First-principles data

* Zr$_2$TiCN$_2$ [P3m1]: PBEsol DOS within ~0.4 eV of E$_F$ 0.311 states/eV per atom
* MgHg$_2$ZnS$_4$ [R3m], Au$_\text{Zn}$, 1 in 4: r2SCAN energy of substitution 2.70 eV
* Sc$_2$ZrS$_3$ [P6$_3$/mmc], Ti$_\text{Zr}$, 1 in 6: r2SCAN DOS within ~0.4 eV of E$_F$ 0.465 states/eV per atom
* Hf$_2$Ti$_2$C$_3$N [R$\bar{3}$m], neutral V$_\text{Ti}$, 32-atom cell, from the pure elements: r2SCAN defect formation energy 7.00 eV
* RbO2F2 [C2/m], (100) surface, 6.7 Å film: HSEsol calculated band gap 0.00 eV
* (100)-oriented Cd$_2$Zn$_3$SSe$_4$ surface [C2], 13.7 Å film: PBEsol electron affinity χ 4.55 eV
* Cu3Al4 [R3m]: EAM (force field) bulk modulus B 142 GPa
* Na$_3$LiH$_4$Se$_4$ [P2]: PET-OMAD-S (machine-learned potential) heat of formation -0.58 eV per atom
* Bi2Sb4SeTe8 [Cm], sheet, 1 layer: HSE06+D3 calculated band gap 1.14 eV
* WPO$_4$F [C2/c]: r2SCAN DOS within ~0.4 eV of E$_F$ 0.655 states/eV per atom
* In5GaNAs5 [P1], neutral In vacancy (site 3 of 5), 24-atom cell, from the pure elements: MACE-MPA-0+D3(BJ) (machine-learned potential) defect formation energy 2.29 eV
* PbCdSeTe [R3m], As$_\text{Te}$, 1 in 7: WC (remark: doubtful: it includes the strain energy of another functional's geometry) energy of substitution 1.52 eV